DFT results

Nb4CoSi [P4/mcc], (112) surface, no spin by DFT-PBEsol → work function φ 4.22 eV
V4Pt2CN(10-12) surface [P-3m1] by DFT (r2SCAN) → work function φ 3.97 eV
Lu2Pd2Sn [P4/mbm], (201) surface by DFT (r2SCAN) → work function φ 3.81 eV
BaMg4Si3(102) surface [P4/mmm] by DFT-PBEsol → work function φ 3.52 eV
ScIn(101) surface [P4/mmm] by r2SCAN+rVV10 → work function φ 4.11 eV
PdAl2(110) surface [Fm-3m] by DFT (r2SCAN) → work function φ 4.56 eV
ZrPtZn5(112) surface [P4/mmm] by DFT (r2SCAN) → work function φ 4.08 eV
Heusler Cu2HfAl [Fm-3m], (221) surface by DFT (r2SCAN) → work function φ 3.86 eV
Ta4AlGe(111) surface [I422] by DFT (r2SCAN) → work function φ 4.14 eV
ThCr2Si2-type LaCo2Si2(103) surface [I4/mmm] by DFT (r2SCAN) → work function φ 3.64 eV
Fe3InGe2(30-31) surface [P6/mmm] by DFT (r2SCAN) → work function φ 4.37 eV
Zr5Si3N(10-11) surface [P63/mcm] by DFT (r2SCAN) → work function φ 3.20 eV
ZrFeCo(110) surface [Imma] by DFT (r2SCAN) → work function φ 3.79 eV
ZrMoN(001) surface [P4/nmm] by DFT (r2SCAN) → work function φ 2.80 eV
Ag5Al4(1-10) surface [P-1] by DFT (r2SCAN) → work function φ 4.35 eV
HgSn3SbP(001) surface [P21/m] by r2SCAN+rVV10 → work function φ 4.49 eV